formula	system	method	remark	result
SiO2(101) (α-cristobalite, 4.9 single silanols/nm²)	band of the bend of CH bonded to two C and Hf (mixed with the C-C stretch of CH bonded to two C and Hf; the 4th highest in wavenumber of 6 such; 4 modes per cell) at the reacting site before the step O-Hf(C5H5)2Cl* + H2O → O-Hf(C5H5)2(OH)* + HCl (earlier: HfCp2Cl2 binds at O-H and loses Cl as HCl), 1.6 nm² cell	rev-vdW-DF2	such values missed their lab check in r2SCAN+rVV10	harmonic vibrational frequency (intensity-weighted average) 1011 1/cm
hydroxyl-covered monoclinic HfO2(-111) with OH densities of 2.3 nm⁻² (terminal) and 2.3 nm⁻² (bridging)	O atom (bonded to C, and to Hf of the surface) of intact adsorbed HCHO, coverage 0.76 per nm²	r²SCAN+rVV10	a bond of the surface opens	r(O-C) 1.36 Å; d(O–Hf_surf) 2.03 Å; vertical distance above the highest heavy atom of the adsorbate-free surface 0.2 Å